First-principles data

compound; space group; functional; remark; result
YSn2N3; I4/mmm, tetragonal; PET-OMAD-S (machine-learned potential); -; bulk modulus K 137 GPa
Hf2ZrNi4Sb4; I-42m, tetragonal; GGA-PBEsol; -; calculated direct band gap 1.014 eV
SrLu2HfO6; R-3, rhombohedral; TASK; -; directionally averaged hole effective mass (harmonic mean) 3.434 m_e
KSbCl4; C2/m, monoclinic; PBEsol+D3; "doubtful: it relaxed to a cell whose proportions differ from the given one's by over 8%; without LO-TO splitting"; highest-frequency Γ mode without LO–TO splitting 260 1/cm